Simulation summary

We ran r²SCAN molecular dynamics on one impact of a neutral 50 eV Ar atom on p(2×2) asymmetric-dimer model of clean Si(100) (incident at 55° from the normal, on a line that passes 0.80 Å from Si at the top and 1.31 Å from Si 1.4 Å below the top, slab at 0 K, depths below the host's highest atom, negative above it) (remark: one trajectory, not a mean) and found that its slab kinetic energy at 23.5 fs is 19.34 eV, its slab kinetic energy at 30.1 fs is 22.55 eV, its slab kinetic energy at 49 fs is 13.84 eV, its slab kinetic energy at 68.2 fs is 18.47 eV, its slab kinetic energy at 93.7 fs is 8.76 eV and its slab kinetic energy at 112.8 fs is 6.28 eV.
We ran r²SCAN molecular dynamics on one impact of a neutral 8 eV He atom on bare (100) face of W (incidence: normal, impact parameters: 1.86 Å and 1.99 Å (two first-layer W atoms), slab temperature: 0 K, depth origin: topmost host atom, positive downward) (remark: one trajectory, not a mean) and found that its slab kinetic energy at 102.7 fs is 0.33 eV.
When one impact of a neutral 6.8 eV Xe atom on bare (111) face of Pt (45° off-normal incidence, aimed along a line 1.40 Å from one top-layer Pt atom and 1.12 Å from another, substrate temperature 0 K, depths relative to the highest substrate atom, negative above it) is calculated with r²SCAN molecular dynamics (remark: one trajectory, not a mean), the slab kinetic energy at 400.8 fs is 1.52 eV.